Computed values

According to LAK on r2SCAN geometries, an O atom (bonded to 1 In and 2 Ga at 1.84 to 2.23 Å) in a-InGaZnO4 (low density, 5.53 g/cc) (quenched sample no. 1, free of defects) (remark: such values missed their lab check; a learned potential made the glass) has a quadrupole coupling C_Q of ¹⁷O of 4.70 MHz.